Computed values

Ag2SeO4 (I-42m); r2SCAN; occupation n_4d per Ag atom 9.9; barycentre of the filled part of the Ag 4d band referenced to the valence band edge E_v -2.35 eV; occupation n_4p per Se atom 1.4; barycentre of the filled part of the Se 4p band referenced to the valence band edge E_v -7.28 eV; occupation n_2p per O atom 4.9; barycentre of the filled part of the O 2p band referenced to the valence band edge E_v -4.33 eV
Mg2Ni3O8 (P63mc); r2SCAN+U; occupation n_3d per Ni atom 7.9; barycentre of the filled part of the Ni 3d band referenced to the valence band edge E_v -4.23 eV; occupation n_2p per O atom 5.0; barycentre of the filled part of the O 2p band referenced to the valence band edge E_v -3.25 eV
HfTiAs2 (R3m); r2SCAN; occupation n_5d per Hf atom 3.1; occupation n_3d per Ti atom 3.0; normalized first moment of the occupied Ti 3d projected density of states about E_F -2.21 eV; occupation n_4s per As atom 1.5; normalized first moment of the occupied As 4s projected density of states about E_F -11.94 eV; occupation n_4p per As atom 3.8
monoclinic Ba6Y2Ga4O15 (P2/c); r2SCAN; occupation n_4p per Ga atom 0.8; barycentre of the filled part of the Ga 4p band referenced to the valence band edge E_v -2.50 eV; occupation n_2p per O atom 5.1; barycentre of the filled part of the O 2p band referenced to the valence band edge E_v -1.27 eV
monoclinic CsTlCO3 (C2/m); r2SCAN; occupation n_5p per Cs atom 5.9; barycentre of the filled part of the Cs 5p band referenced to the valence band edge E_v -6.97 eV; occupation n_6s per Tl atom 1.8; barycentre of the filled part of the Tl 6s band referenced to the valence band edge E_v -3.11 eV; occupation n_6p per Tl atom 0.7; barycentre of the filled part of the Tl 6p band referenced to the valence band edge E_v -2.62 eV
orthorhombic C4H8N2O2 (Pbca); r2SCAN+rVV10; occupation n_2p per N atom 3.8; barycentre of the filled part of the N 2p band referenced to the valence band edge E_v -5.34 eV
orthorhombic MgAl3SiO6(BO3) (Pnma); r2SCAN; occupation n_2p per O atom 5.2; barycentre of the filled part of the O 2p band referenced to the valence band edge E_v -2.77 eV
tetragonal Pd12In3Bi (P4/mmm); r2SCAN; occupation n_4d per Pd atom 9.4; normalized first moment of the occupied Pd 4d projected density of states about E_F -2.49 eV; occupation n_5s per In atom 1.1; normalized first moment of the occupied In 5s projected density of states about E_F -5.90 eV; occupation n_5p per In atom 1.9; normalized first moment of the occupied In 5p projected density of states about E_F -3.60 eV
tetragonal BaMnZnP (P4/nmm); r2SCAN+rVV10; occupation n_5p per Ba atom 6.0; normalized first moment of the occupied Ba 5p projected density of states about E_F -14.29 eV; occupation n_3d per Mn atom 5.6; normalized first moment of the occupied Mn 3d projected density of states about E_F -3.59 eV; occupation n_3d per Zn atom 10; normalized first moment of the occupied Zn 3d projected density of states about E_F -7.26 eV
orthorhombic Mg6Au5In (Immm); r2SCAN; occupation n_5d per Au atom 9.8; normalized first moment of the occupied Au 5d projected density of states about E_F -5.09 eV; occupation n_5s per In atom 1.6; normalized first moment of the occupied In 5s projected density of states about E_F -5.92 eV; occupation n_5p per In atom 3.3; normalized first moment of the occupied In 5p projected density of states about E_F -3.15 eV
monoclinic MnNi4Sb (C2/m); r2SCAN; occupation n_3d per Mn atom 5.7; normalized first moment of the occupied Mn 3d projected density of states about E_F -3.09 eV; occupation n_3d per Ni atom 8.9; normalized first moment of the occupied Ni 3d projected density of states about E_F -2.00 eV; occupation n_5s per Sb atom 1.6; normalized first moment of the occupied Sb 5s projected density of states about E_F -11.05 eV
tetragonal ordered RhIn0.5Ga0.5 (P4/mmm); r2SCAN; occupation n_4s per Ga atom 1.0; normalized first moment of the occupied Ga 4s projected density of states about E_F -7.68 eV; occupation n_4p per Ga atom 2.0; normalized first moment of the occupied Ga 4p projected density of states about E_F -4.34 eV